ordered Sn0.2Si0.8C (R3m, rhombohedral) / r²SCAN+rVV10+SOC / calculated band gap Eg 1.4 eV
ordered Ga0.2Al0.8P(11-20) surface (R3m, rhombohedral), 7.7 Å thick film / HSE03 / calculated band gap Eg 1.9 eV